Calculations on the reaction Al(HCOO)2* + F* → Al vacancy + AlF(HCOO)2(g) at a top Al atom (originally bonded to 5 F) on amorphous AlF₃ (1.39 nm² cell) with r2SCAN+rVV10 (remark: not checked against measurements; a state may be metastable; one site of one small amorphous model) yield a desorption energy of the etch product of 4.22 eV.